{"formula": "tetragonal SrCaZr2O6", "sg": "I-42m, no. 121", "xc": "r²SCAN", "directional harmonic mean hole mass ⟨1/m_h*⟩⁻¹ [m0]": 1.068}